ordered Cu5Al0.5In0.5 (P-62m), 2:2 superlattice by PBEsol => ΔH_f -0.05 eV per atom
RuInSn (P4/mbm), 1 + 1 superlattice by r²SCAN => ΔH_f -0.12 eV per atom
ordered In0.75Ga0.25Te0.25Se0.25S0.5 (Pm), 2:2 superlattice by r²SCAN (remark: doubtful: it includes the strain energy of another functional's geometry) => ΔH_f -0.57 eV per atom
NbMoIr2Co4 (C2), 2:2 superlattice by BEEF-vdW (remark: doubtful) => ΔH_f -0.21 eV per atom